DFT results

compound; space group; system; method; remark; result
tetragonal Co4 Mn1 Ni4; I4/mmm; (1 0 0) face, 3.7 Å thin film; HSE12; -; "density of states within about 0.2 eV of the Fermi level 0.192 states/eV per atom; spin polarisation near the Fermi level -10.70 %; largest spin moment on one atom 3.984 μB"
tetragonal Al5 Co1 Cu3 Ni1; P4mm; (1 1 0) face, 4.1 Å thin film; HSEsol; doubtful; spin polarisation near the Fermi level -7.58 %
In2TeSe; P-3m1; -; r2SCAN+D3(BJ); -; hole mass (harmonic mean over directions) 0.178 m_e
hexagonal C40 titanium disilicide; -; (0001) face, 4.4 Å thin film; PBEsol; -; surface energy 2.06 J/m²